crystal & space group & system & functional & result \\
\hline
ZrSc$_2$O$_5$ & Cmcm, No. 63 & - & DFT-r2SCAN & ΔH$_f$ -3.81 eV per atom \\
ScAgS$_2$ & R-3m, No. 166 & temperature: 600, bands: hse06, carriers: holes, doping: 19 & phonons at Γ and the response to a field (r2SCAN) & static dielectric constant used in AMSET 29.7; polar phonon effective energy ħω_eff 29 meV \\